Q: What does RPBE//rev-vdW-DF2 give for dissociation of adsorbed SiH₄ into SiH₃* and H* on Si-terminated NbSi₂(101̄2) bearing 3.9 N(CH₃)₂ per nm² (1.53 nm² cell) (remark: the layer rearranges into a higher form than its reference, and a lower one may exist; it may split as it lands; the reactant is unbound in this method, so this means little)?
A: The activation barrier from the adsorbed reactant is 0.01 eV.

Q: What does HSE give for Sr on Ge's site in rutile GeO2 [P42/mnm] (remark: a charge may not be stable; the host's gap may be too narrow)?
A: The transition level above valence band (0/-1) is 0.98 eV, the transition level below conduction band (0/-1) is 2.79 eV, the transition level above valence band (-1/-2) is 1.06 eV and the transition level below conduction band (-1/-2) is 2.72 eV.

Task: estimate the DD-PBE0 result for interstitial molecular N₂ in amorphous gallium zinc oxide (Ga:Zn = 1:1) (mean over sites beside voids) (remark: a learned potential made the glass; not checked against measurements; a lower hop is often missed; one hop doesn't show how mobile it is).
Answer: lowest single-hop barrier (charge 0, N2 moves to another place) 1.55 eV

Task: estimate the HSE result for a silver dopant on a zinc site complexed with a magnesium dopant on a zinc site in wurtzite zinc monoxide [P6₃mc] (charge 0, spin 1/2, about C1 symmetry, nucleus: Mg with 4 O at 1.92 to 1.96 Å, part of the defect, 3.37 Å from the atom with the most spin) (remark: the isotropic part lacks core polarization).
Answer: isotropic ²⁵Mg hyperfine coupling a 0.65 MHz and axial ²⁵Mg hyperfine coupling b (A∥ = a + 2b) -0.12 MHz

Q: What does ωB97M-V//r2SCAN+rVV10 give for the ligand transfer F* + BCl3 → Cl* + BFCl2, which hands Cl to a top Sn atom (originally bonded to 6 F; already with 2 Cl in place of as many F) on SnF4(001) (1.65 nm² cell) (remark: r2SCAN+rVV10 missed its lab check on barriers; includes a rearrangement after desorption)?
A: The overall barrier (largest rise from any state to a later one, desorption included) is 0.58 eV.

Q: What does PBEsol ΔSCF on r2SCAN+rVV10 geometries give for a surface N atom (bonded to 3 Al, and to C of the adsorbate; level with the adsorbate-free surface's top heavy atom) beside intact adsorbed hexafluorobutadiene on clean AlN(101̄0) slab (coverage 1.08 per nm²) (remark: its lab check passed, but had no case like this; at best metastable, as a reacted form is lower)?
A: The core-level N 1s binding energy (from the vacuum level of the adsorbate-free surface, calibrated to one measured line) is 402.68 eV and the core-level N 1s binding-energy shift (relative to the substrate's own line) is 1.33 eV.

Q: What does binary-encounter-Bethe (BEB) theory on G0W0 levels//ωB97X-D3(BJ) give for gaseous InMe2(OH) (name: hydroxodimethylindium) (remark: not checked against measurements)?
A: The electron-impact ionization rate coefficient (Maxwellian electrons, kT = 2 eV) is 3e-16 m³/s, the electron-impact ionization rate coefficient (Maxwellian electrons, kT = 3 eV) is 2.5e-15 m³/s, the electron-impact ionization rate coefficient (Maxwellian electrons, kT = 5 eV) is 1.7e-14 m³/s and the electron-impact ionization rate coefficient (Maxwellian electrons, kT = 10 eV) is 8.7e-14 m³/s.

Task: estimate the r²SCAN result for Os migration by the vacancy mechanism in ScAl [Pm-3m] (starting from Os on Sc's site and a vacancy of Sc, whose lowest pair has Os moved to Al's site).
Answer: Bader charge of Os (in the lowest state) -2.94 e, magnetic moment of Os (in the lowest state) 0 μB, relaxation volume (in the lowest state) -24.5 Å³, shortest Os-Al distance (in the lowest state) 2.73 Å and shortest Os-Sc distance (in the lowest state) 2.82 Å

Q: What does PBEsol on HSE06 geometries give for a nitrogen dopant on an oxygen site complexed with a scandium dopant on a zirconium site in monoclinic zirconium(IV) oxide [P2₁/c] (charge -1, spin 1/2, on the O site with 4 Zr at a mean 2.21 Å, about C1 symmetry, nucleus: O with 3 Zr at 2.13 to 2.25 Å and 1 Sc at 2.20 Å, 2.75 Å from the atom with the most spin) (remark: this charge is never the stable one)?
A: The isotropic ¹⁷O hyperfine coupling a is -7.88 MHz, the axial ¹⁷O hyperfine coupling b (A∥ = a + 2b) is -6.42 MHz, the quadrupole coupling eQVzz/h of ¹⁷O is -0.76 MHz and the net spin on the atom (in its Voronoi cell) is 0.039 electrons.

Task: estimate the harmonic transition-state theory on rev-vdW-DF2 result for the reaction Ru(cymene)(tmm)* + O* → Ru(tmm)* + cyclo[C(CH(CH3)2)CH(O)CHC(CH3)CHCH]* on Ru(0001) precovered with 7.5 O per nm² (1.59 nm² cell, cymene: p-cymene, tmm: trimethylenemethane) (remark: this method missed its lab check on clean surfaces' barriers; only an estimate, as no saddle converged; may be too fast, as any rise to the separated fragments isn't counted).
Answer: log10 of the forward rate constant in s⁻¹ (200 °C, per site at unit coverages) -14.9, log10 of the forward rate constant in s⁻¹ (300 °C, per site at unit coverages) -10.0 and log10 of the forward rate constant in s⁻¹ (400 °C, per site at unit coverages) -6.6

Q: What does binary-encounter-Bethe (BEB) theory on G0W0 levels//ωB97X-D3(BJ) give for gaseous HfMe(NMe2)2 (name: bis(dimethylamido)(methyl)hafnium) (remark: not checked against measurements)?
A: The total electron-impact ionization cross section at 8 eV is 0.643 Å², the total electron-impact ionization cross section at 10 eV is 1.78 Å², the total electron-impact ionization cross section at 12 eV is 3.28 Å², the total electron-impact ionization cross section at 15 eV is 6.14 Å², the total electron-impact ionization cross section at 20 eV is 12.0 Å² and the total electron-impact ionization cross section at 30 eV is 19.9 Å².

Q: What does r²SCAN give for the In-Ni pair (In on Ag's site and Ni on Ag's site) in Ag [Fm-3m] (108-site supercell, 5.03 Å apart, on lattice sites 5.03 Å apart, sharing 2 host neighbours)?
A: The shortest Ni-Ag distance is 2.83 Å and the displacement of Ni off the lattice site is 0.02 Å.

Q: What does r2SCAN with a full core hole give for an O atom (of a hydroxyl; neighbours Ga at 1.99 Å (which has 5 O), Zn at 2.25 Å (4 O), In at 2.28 Å (6 O); H at 1.003 Å; 1.0 Å from the defect) at interstitial H (charge +1; as a hydroxyl; nearest metals Zn at 2.3 Å, In at 2.4 Å, Ga at 2.6 Å, In at 2.6 Å and Ga at 2.8 Å) in amorphous In-Ga-Zn oxide (In:Ga:Zn = 1:2:1) (remark: such values missed their lab check; a learned potential made the glass)?
A: The shift of the onset of the O K-edge absorption (relative to the same atom without the defect) is 1.50 eV and the shift of the centroid of the O K-edge absorption (relative to the same atom without the defect) is 0.87 eV.

Q: What does r2SCAN on r2SCAN+rVV10 geometries give for reacted SO2 (turned into CH3O2S (with CH3 from the slab, on Si)) on trimethylsilylated α-cristobalite SiO₂(101) (2.4 OSiMe3/nm², 2.4 OH/nm²) (coverage 0.61 per nm²) (remark: one of several forms of this termination; other products may be lower)?
A: The shift of the vacuum level by the adsorbate (relative to the adsorbate-free surface) is 0.46 eV.

Q: What does LAK on r2SCAN geometries give for an O atom (bonded to 4 In; 2.83 Å from the defect) at an O vacancy (charge 0; the missing O was bonded to 2 In and 2 Ga; nearest metals Ga at 1.5 Å, Ga at 1.7 Å, In at 2.5 Å, In at 2.7 Å and In at 3.6 Å) in amorphous oxide of In and Ga in the atomic ratio 3:1 (remark: such values missed their lab check; a learned potential made the glass)?
A: The quadrupole coupling C_Q of ¹⁷O is 1.48 MHz.

Q: What does ωB97M-V//ωB97X-D3(BJ) give for the gas-phase ligand exchange IrCl(CO)3 + Al(C2H5)3 → Ir(C2H5)(CO)3 + Al(C2H5)2Cl (remark: not checked against measurements)?
A: The activation enthalpy at 298 K (from separated reactants, singlet path) is -47.0 kJ/mol.

Q: What does r2SCAN+rVV10//rev-vdW-DF2 give for the elementary step CH₂CHCHC* + * → CHCHCHC* + H* on Co(0001) (remark: not checked against measurements)?
A: The reaction energy (each species adsorbed separately) is -0.18 eV.

Q: What does PBEsol (partly with r2SCAN force constants) + T-matrix and Boltzmann transport give for a tantalum dopant on a carbon site in 4H-carborundum (4H polytype, quasi-cubic (k) C site, charge +2, 1 unpaired electron, Ta relaxed off the site, no free-carrier scattering, 1e20 defects/cm³, averaged over directions) (remark: the same calculation in r2SCAN missed its lab check on dopants that give free carriers; the defect's scattering is probably a little low; leaves out scattering by the defect's spin or reorientation; from a small supercell, whose images affect the defect strongly)?
A: The lattice thermal conductivity at 200 K is 117 W/(m K), the lattice thermal conductivity at 400 K is 70.6 W/(m K) and the lattice thermal conductivity at 600 K is 54.8 W/(m K).

Task: estimate the ωB97M-V//ωB97X-D3(BJ) result for the gas-phase formation of Ta(CH₃)₃F₂ and HCl from Ta(CH₃)₃ClF and HF by protonolysis (remark: this method missed its lab check on transition metals' reaction enthalpies).
Answer: reaction enthalpy at 298 K -36.6 kJ/mol, Gibbs energy of reaction at 100 °C and 1 bar -35.6 kJ/mol, Gibbs energy of reaction at 200 °C and 1 bar -35.3 kJ/mol, Gibbs energy of reaction at 300 °C and 1 bar -34.9 kJ/mol and Gibbs energy of reaction at 400 °C and 1 bar -34.6 kJ/mol

Task: estimate the TASK result for carbon substituting for oxygen together with added hydrogen near the amorphous Al₂O₃/amorphous InGaZnO₄ interface (1.2 Å into the amorphous InGaZnO4 from interface 1) (remark: one site in one model; a metastable level in HSE06; the glass itself may hold the carrier; the passivant doesn't stay bonded at the defect; includes a wider rearrangement of the stack; the same calculation in HSE06 missed its lab check).
Answer: transition level above valence band of amorphous InGaZnO4 (+3/+2) 2.02 eV and transition level above valence band of amorphous InGaZnO4 (+2/+1) 1.67 eV

Task: estimate the r²SCAN result for Bi on Al's site in Al8SbAs7 [F-43m] (an ordered alloy, on the 16e site with 4 As neighbours at a mean 2.48 Å).
Answer: unpaired electrons (charge +2) 0.0, unpaired electrons (charge +1) 1, unpaired electrons (charge 0) 0.0 and local moment on the Bi atom (charge +1, in its PAW sphere) -0.01 μB

Task: estimate the RPBE//rev-vdW-DF2 result for the surface step BH₂OC(CH₃)(CHC(CH₃)(O))* → BHOC(CH₃)(CHC(CH₃)(O))* + H* on the Ir(100) surface (remark: not checked against measurements; a bond is so stretched that an adsorbate may be little more than its pieces; a lower, chelated state may have been missed).
Answer: reaction energy (each species adsorbed separately) -0.52 eV

Q: What does r2SCAN-D4/SMD//B3LYP-D4 give for Si–Si bond rupture in aqueous medium with HF as the etching species (silicon represented by the cluster SiH(SiH₃)₂–SiH₃) (6 further explicit waters, etchant at 1 mol/L, direct path with no adduct) (remark: this method missed its lab check)?
A: The Gibbs energy barrier at 25 °C (largest rise from the reactants or any minimum reached first) is 123.0 kJ/mol and the log10 of the Eyring rate per bond in s⁻¹ (25 °C, 1 mol/L of etchant) is -8.7.

Q: What does HSE06 on r2SCAN geometries give for an O atom (bonded to 1 In, 1 Ga and 2 Zn; 2.92 Å from the defect) at interstitial H (charge -1; as H on metal; nearest metals In at 1.9 Å, In at 2.2 Å, Ga at 2.8 Å, Zn at 2.9 Å and In at 2.9 Å) in a-In–Ga–Zn–O with cation ratio In:Ga:Zn = 3:1:1 (remark: such values missed their lab check; a learned potential made the glass; usually not the lowest form at this charge)?
A: The quadrupole coupling C_Q of ¹⁷O is -3.18 MHz.

Task: estimate the r2SCAN+rVV10//rev-vdW-DF2 result for the reaction MoO2Cl2* → MoOCl2* + O* on Si-terminated tetragonal MoSi2(112) precovered with 7.3 H per nm² (1.24 nm² cell) (remark: the same calculation in rev-vdW-DF2 missed its lab check on clean surfaces' barriers; the surface itself rearranges; the layer rearranges into a higher form than its reference, and a lower one may exist; an adsorbed state may be short-lived; it may split as it lands).
Answer: activation barrier from the adsorbed reactant 0.78 eV

Q: What does HSE06 ΔSCF on r2SCAN+rVV10 geometries give for a C atom (in C3H7O; bonded to 3 H and C; C-C 1.53 Å) of reacted iPrOH (split into C3H7O (on Ga) and H (on N)) on bare GaN(10-10) (coverage 1.01 per nm²) (remark: its lab check passed, but had no case like this; other products may be lower)?
A: The core-level C 1s binding energy (from the vacuum level of the adsorbate-free surface, calibrated to one measured line) is 289.32 eV.

Q: What does rev-vdW-DF2//r2SCAN+rVV10 give for the reaction N-H* + Ta(NMe2)5 → N-Ta(NMe2)4* + HNMe2 (first ligand exchange) on NH-terminated TiN(111) with NH at every N site of the next layer (0.93 nm² cell) (remark: not checked against measurements; includes a rearrangement after desorption)?
A: The desorption energy of the gaseous product is -0.88 eV.

Task: estimate the LAK with a full core hole on r2SCAN geometries result for an O atom (neighbours Ga at 1.87 Å (which has 4 O), Zn at 1.95 Å (4 O), Zn at 2.24 Å (5 O), In at 2.26 Å (6 O); 2.58 Å from the defect) at an O vacancy (charge +2; the missing O was bonded to 1 In, 1 Ga and 2 Zn; nearest metals Zn at 2.2 Å, Zn at 2.4 Å, Ga at 2.5 Å, In at 2.6 Å and Ga at 3.5 Å) in amorphous form of InGaZnO₄ (1 eV broadening, energy scale calibrated to ZnO's measured peak) (remark: such values missed their lab check; a learned potential made the glass).
Answer: onset of the O K-edge absorption (where the cross-section reaches 0.25 Mb) 532.18 eV, centroid of the O K-edge absorption (over 528 to 548 eV) 538.27 eV, peak energy of the O K-edge absorption (1st of 2 peaks) 534.0 eV and peak energy of the O K-edge absorption (2nd of 2 peaks) 545.1 eV

Task: estimate the r²SCAN result for a missing oxygen atom near the interface of o-HfO₂(100) on a-SiO₂ (3.0 Å into the orthorhombic HfO2 from interface 1, at a site bonded to 4 Hf) (remark: one site in one model; the same calculation in HSE06 missed its lab check).
Answer: effective correlation energy U (charge +1) 0.13 eV, effective correlation energy U (charge 0) 1.16 eV and effective correlation energy U (charge -1) -0.09 eV

Task: estimate the HSE06 ΔSCF result for a Ga atom (bonded to 3 O at 1.82 to 1.89 Å and 1 N at 1.91 Å; bonded to the added N; 4.1 Å into the amorphous InGaZnO4 from the interface) at an O vacancy with added N (charge -1; 2.2 Å into the amorphous InGaZnO4 from the interface) in a stack of amorphous SiO2 on amorphous InGaZnO4 (model 2) (remark: atoms' shifts narrowly missed their lab check; one small model of the interface; includes a wider rearrangement of the stack).
Answer: core-level Ga 2p binding-energy shift (relative to the mean line inside the amorphous InGaZnO4 without the defect) -0.55 eV

Task: estimate the HSE06 ΔSCF result for a Si atom (bonded to 3 O at 1.59 to 1.83 Å and 1 N at 1.67 Å; 2.5 Å from the defect's centre; 1.2 Å into the amorphous SiO2 from the interface) at an O vacancy (charge +2; 0.2 Å into the amorphous SiO2 from the interface) in a stack of SiO₂ film on Si₃N₄ (remark: atoms' shifts narrowly missed their lab check; one small model of the interface; the defect has rebonded away from its first site; the frozen core made Si's shifts 12% too large in test molecules).
Answer: core-level Si 2p binding-energy shift (relative to the same atom without the defect) 2.00 eV

Q: What does ωB97M-V/SMD//B3LYP-D4 give for HF₂⁻-mediated Si–O bond scission in the SiO₂ model cluster Si(OH)₂F-OSi(OH)₃ in water (no further explicit waters, etchant at 1 mol/L, associative path) (remark: this method missed its lab check; the change with temperature is unreliable; with so few waters the barrier may be far off)?
A: The Gibbs energy barrier at 80 °C (largest rise from the reactants or any minimum reached first) is 37.6 kJ/mol and the log10 of the Eyring rate per bond in s⁻¹ (80 °C, 1 mol/L of etchant) is 7.3.